Computed values

HfTiNi2Cu2In2 (P-4m2, No. 115), tin atom occupying an indium lattice site (site 1 of 2), on 1 of 8 sublattice sites by r²SCAN → a-axis length 4.386 Å, c lattice constant 6.217 Å, avg. dopant–NN distance (8 neighbors) 2.717 Å, lattice volume change on a per-atom basis -0.003 %
CdInSbTe (R3m, No. 160), silicon atom occupying an antimony lattice site, on 1 of 7 sublattice sites by r²SCAN → a-axis length 4.590 Å, c lattice constant 22.74 Å, avg. dopant–NN distance (4 neighbors) 2.584 Å, lattice volume change on a per-atom basis -1.942 %
MoReS2Te2 (P3m1) by r2SCAN+D3(BJ) → a-axis length 3.318 Å, c lattice constant 26.52 Å
Ca2Mg3Ag (P63/mmc, No. 194) by r²SCAN → a-axis length 6.099 Å, c lattice constant 9.669 Å
MgTi5Ni6 (C2/m, No. 12), niobium atom occupying a titanium lattice site (site 2 of 3), on 1 of 10 sublattice sites by r²SCAN → a-axis length 7.321 Å, b 12.70 Å, c lattice constant 4.226 Å, avg. dopant–NN distance (8 neighbors) 2.752 Å, lattice volume change on a per-atom basis -0.825 %
Ag2AsS3 (Cm) by r²SCAN → a-axis length 6.980 Å, b 11.46 Å, c lattice constant 4.338 Å
Ru2RhAl3 (P4/mmm, No. 123) by r²SCAN → a-axis length 2.978 Å, c lattice constant 8.952 Å, calculated density 8.071 g/cm³, avg. NN distance rNN 2.569 Å, min. internuclear distance 2.557 Å
TlNi3O6 (C2/m, No. 12) by PBEsol → a-axis length 4.872 Å, b 8.446 Å, c lattice constant 6.543 Å, calculated density 6.069 g/cm³, avg. NN distance rNN 1.970 Å, conventional unit-cell parameter β 104.4 degrees